First-principles data

When the (111) facet of NdMg2Ag (Fm-3m) is calculated with r2SCAN, the electron work function is 3.3 eV.
We ran r2SCAN on the (010) facet of Mn5Fe (Cmmm) and found that its electron work function is 4.0 eV.